PBEsol ΔSCF on r2SCAN+rVV10 geometries run on hydroxylated hexagonal La2O3(0001), with 10.0 OH per nm², N atom (in C9H24N3Zr; bonded to 2 C and Zr; accepting an H bond from O; one of 3 alike) of the adsorbed product of the step O-H* + Zr(NEtMe)4 → O-Zr(NEtMe)3* + HNEtMe, coverage 0.83 per nm² (remark: its lab check passed, but had no case like this; one of several forms of this termination; the surface is metastable, as it has a lower form; the product may have lower forms; a little less sure, as it converged slowly) finished: N 1s BE (vs. E_vac of the adsorbate-free surface, one-point calibration to experiment) = 401.29 eV
r2SCAN ΔSCF on HSE06 geometries run on nitrided SiO2 on the polar faces of 4H-SiC, N atom (bonded to 3 Si at 1.80 to 1.81 Å; 3.2 Å from the defect's centre; 1.0 Å into the 4H-SiC from the interface at the C face (000-1) of 4H-SiC) at interstitial H (charge -1; 0.2 Å into the amorphous SiO2 from the interface at the C face (000-1) of 4H-SiC) in a stack (remark: atoms' shifts narrowly missed their lab check; one small model of the interface; atoms move off their sites) finished: N 1s BE (vs. 4H-SiC VBM, calibrated to one measured line) = 396.19 eV
HSE06 ΔSCF on r2SCAN+rVV10 geometries run on bare (10-10)-oriented β-Si3N4 surface, N atom (in C6H17HfN3; bonded to 2 C and Hf; one of 2 alike) of reacted Hf(NMe2)4 (split into C6H17HfN3 (on N and Si), H (on N) and C2H6N (on Si)), coverage 0.76 per nm² (remark: its lab check passed, but had no case like this; other products may be lower) finished: N 1s BE (vs. E_vac of the adsorbate-free surface, one-point calibration to experiment) = 404.01 eV, N 1s BE shift from the substrate signal = 0.42 eV
PBEsol ΔSCF on r2SCAN+rVV10 geometries run on hydroxylated wurtzite ZnO(0001) with a bridging OH density of 5.6 × 10¹⁴ cm⁻², N atom (in C4H12GaN2; bonded to 2 C and Ga, and to Zn of the surface) of the adsorbed product of the step O-H* + Ga(NMe2)3 → O-Ga(NMe2)2* + HNMe2, coverage 0.92 per nm² (remark: its lab check passed, but had no case like this; the slab has an unscreened polarization field; the slab's own field lowers the top's lines by roughly 0.2 eV against the substrate's; the product may have lower forms) finished: N 1s BE (vs. E_vac of the adsorbate-free surface, one-point calibration to experiment) = 401.89 eV
PBEsol ΔSCF on r2SCAN+rVV10 geometries run on (101) facet of SiO2 in the α-cristobalite phase capped with 4.9 NH2 per nm², surface N atom (bonded to H and Si, and to Sn of the adsorbate; donating an H bond to N; level with the adsorbate-free surface's top heavy atom) beside the adsorbed product of the step N-H* + Sn(NMe2)4 → N-Sn(NMe2)3* + HNMe2, coverage 0.61 per nm² (remark: its lab check passed, but had no case like this; one of several forms of this termination; the surface is metastable, as it has a lower form; the product may have lower forms) finished: N 1s BE (vs. E_vac of the adsorbate-free surface, one-point calibration to experiment) = 401.86 eV
HSE06 ΔSCF on r2SCAN+rVV10 geometries run on bare InAs (110) substrate, N atom (in NH2; bonded to 2 H, and to In of the surface) of the adsorbed product of the step NH3 → NH2* + H* (NH3 dissociates at a bond to H), coverage 0.64 per nm² (remark: its lab check passed, but had no case like this; the product may have lower forms) finished: N 1s BE (vs. E_vac of the adsorbate-free surface, one-point calibration to experiment) = 401.40 eV
r2SCAN ΔSCF on r2SCAN+rVV10 geometries run on hydroxylated (001) surface of anatase TiO2 with 4.7 terminal OH groups per nm², N atom (in C10H31N5Ta; bonded to 2 C and Ta; one of 4 alike) of reacted Ta(NMe2)5 (turned into C10H31N5Ta (with H from the slab, on O)), coverage 0.78 per nm² (remark: its lab check passed, but had no case like this; the real surface's full reconstruction is left out; other products may be lower) finished: N 1s BE (vs. E_vac of the adsorbate-free surface, one-point calibration to experiment) = 402.87 eV
r2SCAN ΔSCF on r2SCAN+rVV10 geometries run on bare Si(100) in the p(2×2) buckled-dimer reconstruction, N atom (in C12H29N3Ta; bonded to C and Ta, and to Si of the surface) of reacted Ta(NtBu)(NEt2)3 (split into C12H29N3Ta (on Si) and C4H10N (on Si)), coverage 0.42 per nm² (remark: its lab check passed, but had no case like this; other products may be lower) finished: N 1s BE (vs. E_vac of the adsorbate-free surface, one-point calibration to experiment) = 403.02 eV
PBEsol ΔSCF on r2SCAN+rVV10 geometries run on hydroxylated monoclinic HfO2(-111), with 2.3 terminal OH and 2.3 bridging OH per nm², N atom (bonded to 2 C and Al) of intact adsorbed Al(NMe2)3, coverage 0.76 per nm² (remark: its lab check passed, but had no case like this) finished: N 1s BE (vs. E_vac of the adsorbate-free surface, one-point calibration to experiment) = 402.31 eV
HSE06 ΔSCF on r2SCAN+rVV10 geometries run on hydroxylated monoclinic ZrO2(-111), with 4.5 bridging OH per nm², N atom (bonded to 2 C and Ti, and to Zr of the surface; N-C 1.47 Å, N-Ti 2.05 Å, N-surface Zr 2.38 Å) of intact adsorbed Ti(NMe2)4, coverage 0.75 per nm² (remark: its lab check passed, but had no case like this; a bond of the surface opens) finished: N 1s BE (vs. E_vac of the adsorbate-free surface, one-point calibration to experiment) = 402.63 eV
PBEsol ΔSCF on r2SCAN+rVV10 geometries run on bare Cu(111), N atom (in C6H18N3Sn; bonded to 2 C and Sn; one of 2 alike) of reacted Sn(NMe2)4 (split into C6H18N3Sn (on Cu) and C2H6N (on Cu)), coverage 0.67 per nm² (remark: its lab check passed, but had no case like this; other products may be lower) finished: N 1s core-level binding energy relative to E_F (calibrated against one experimental peak) = 397.64 eV
PBEsol ΔSCF on r2SCAN+rVV10 geometries run on amorphous Al2O3 with a surface fluorine density of 7.2 nm⁻², N atom (bonded to 2 C and Si, and to Al of the surface; N-C 1.49 Å, N-Si 1.79 Å, N-surface Al 2.22 Å) of intact adsorbed SiMe2(NMe2)2, coverage 0.90 per nm² (remark: its lab check passed, but had no case like this; one small patch, and a learned potential made the glass; the surface is metastable, as it has a lower form) finished: N 1s BE (vs. E_vac of the adsorbate-free surface, one-point calibration to experiment) = 406.35 eV
r2SCAN ΔSCF on r2SCAN+rVV10 geometries run on bare (010)-oriented β-Ga2O3 surface, N atom (bonded to 2 C and Hf, and to Ga of the surface; N-C 1.49 to 1.50 Å, N-Hf 2.22 Å, N-surface Ga 2.02 Å) of intact adsorbed Hf(NMe2)4, coverage 0.73 per nm² (remark: its lab check passed, but had no case like this; the surface is metastable, as it has a lower form; partly dissociated, with a bond stretched by over 18%; a bond of the surface opens) finished: N 1s BE (vs. E_vac of the adsorbate-free surface, one-point calibration to experiment) = 404.85 eV
PBEsol ΔSCF on r2SCAN+rVV10 geometries run on bare TiN(100), N atom (in C9H17N2Zr; bonded to 2 C and Zr, and to Ti of the surface; one of 2 alike) of the adsorbed product of the step ZrCp(NMe2)3 → Zr(C5H5)(NMe2)2* + NMe2*, coverage 0.86 per nm² (remark: its lab check passed, but had no case like this; the program warned about the relaxation's electronic state; the product may have lower forms) finished: N 1s core-level binding energy relative to E_F (calibrated against one experimental peak) = 399.07 eV, N 1s BE shift from the substrate signal = 1.63 eV
r2SCAN ΔSCF on r2SCAN+rVV10 geometries run on amorphous Ta2O5 surface with OH at an areal density of 4.7 nm⁻², N atom (in C8H19N2Ta; bonded to 2 C and Ta) of the adsorbed product of the step O-H* + O-Ta(NtBu)(NEt2)2* → (O)2Ta(NtBu)(NEt2)* + HNEt2 (earlier: Ta(NtBu)(NEt2)3 binds at O-H and loses NEt2 as HNEt2), coverage 0.79 per nm² (remark: its lab check passed, but had no case like this; one small patch, and a learned potential made the glass; the surface is metastable, as it has a lower form; the product may have lower forms) finished: N 1s BE (vs. E_vac of the adsorbate-free surface, one-point calibration to experiment) = 402.41 eV
r2SCAN ΔSCF on r2SCAN+rVV10 geometries run on bare GaN (10-10) substrate, N atom (bonded to 2 C and Sn, and to Ga of the surface; one of 2 alike) of intact adsorbed Sn(NMe2)4, coverage 1.01 per nm² (remark: its lab check passed, but had no case like this) finished: N 1s BE (vs. E_vac of the adsorbate-free surface, one-point calibration to experiment) = 403.55 eV, N 1s BE shift from the substrate signal = 1.76 eV, initial-state contribution to the N 1s core-level shift relative to the substrate peak = 1.01 eV, final-state contribution to the N 1s core-level shift relative to the substrate peak = 0.75 eV
r2SCAN ΔSCF on r2SCAN+rVV10 geometries run on AlN(10-10) with coadsorbed NH2 and H, one on each first-layer Al and N atom, respectively, surface N atom (bonded to 3 H and Al; donating an H bond to Br, donating an H bond to N; 0.1 Å above the adsorbate-free surface's top heavy atom) beside reacted HBr (split into Br (with no bond to the surface) and H (on N)), coverage 1.08 per nm² (remark: its lab check passed, but had no case like this; other products may be lower) finished: N 1s BE (vs. E_vac of the adsorbate-free surface, one-point calibration to experiment) = 403.97 eV, N 1s BE shift from the substrate signal = 3.11 eV, initial-state contribution to the N 1s core-level shift relative to the substrate peak = 1.81 eV, final-state contribution to the N 1s core-level shift relative to the substrate peak = 1.30 eV
RPBE ΔSCF on r2SCAN+rVV10 geometries run on clean Ir(111), N atom (in C4H12N2Si; bonded to 2 C and Si) of reacted SiH2(NMe2)2 (split into C4H12N2Si (on Ir) and 2 × H (on Ir)), coverage 0.98 per nm² (remark: its lab check passed, but had no case like this; other products may be lower) finished: N 1s core-level binding energy relative to E_F (calibrated against one experimental peak) = 398.22 eV
HSE06 ΔSCF on r2SCAN+rVV10 geometries run on (100) surface of Si0.5Ge0.5 with each dimer capped by OH at silicon and H at germanium, the groups alternating sides along the row, N atom (in C8H25HfN4; bonded to H, 2 C and Hf) of reacted Hf(NMe2)4 (turned into C8H25HfN4 (with H from the slab, on O)), coverage 0.82 per nm² (remark: its lab check passed, but had no case like this; one random arrangement of the alloy; other products may be lower) finished: N 1s BE (vs. E_vac of the adsorbate-free surface, one-point calibration to experiment) = 404.28 eV
r2SCAN ΔSCF on r2SCAN+rVV10 geometries run on clean Mo(110), N atom (bonded to 2 C and Hf) of intact adsorbed Hf(NEt2)4, coverage 0.65 per nm² (remark: its lab check passed, but had no case like this; the hole is probably overscreened in this small cell; a charge-transfer final state, so the main line may lie higher) finished: N 1s core-level binding energy relative to E_F (calibrated against one experimental peak) = 397.98 eV